DFT results

| compound | space group | case | method | N(E) within ~0.4 eV of E_F [states/eV per atom] |
|---|---|---|---|---|
| magnesium lanthanum ruthenium germanide (MgLaRu2Ge2) | P4mm | neutral Ge antisite on the Ru site (GeRu), 24-atom cell | optB88-vdW | 0.479 |